r2SCAN on HSE06 geometries gives Ga-site B complexed with Ga-site Cd (BGa–CdGa) in GaN (charge 0, spin 1/2, about C1 symmetry, nucleus: Cd with 4 N at 2.14 to 2.35 Å, part of the defect, 2.35 Å from the atom with the most spin) (remark: the isotropic part lacks core polarization) an isotropic ¹¹¹Cd hyperfine coupling a of 324 MHz and an axial ¹¹¹Cd hyperfine coupling b (A∥ = a + 2b) of -34.1 MHz.